Simulation summary

r2SCAN+rVV10 predicts that 2H-MoTe₂ (+1.2% shear strain between [11-20] and [0001]) has an energy relative to the unstrained cell of 0.213 meV/atom and a shear stress of 0.220 GPa. rVV10 gives TiVS₄ [P2/m, monoclinic] a bulk modulus of 42 GPa.